Computed values

With r2SCAN+rVV10, we obtain for La3InSe2 (Immm, no. 71) a wavelength of the reflectance dip of 390 nm and a dip reflectivity R_dip of 22 %.
Calculations on ErBi2O4I (P4/mmm) with DFT (r2SCAN) yield an electron density-of-states effective mass of 0.25 m_e, a 300 K effective density of conduction-band states N_C of 3.2e+18 per cm³, an energy offset of the second conduction band from the first of 1.73 eV, a valence-band hole effective mass of 0.74 m_e, a valence band DOS mass of 3.3 m_e and a N_v at room temperature of 1.5e+20 per cm³.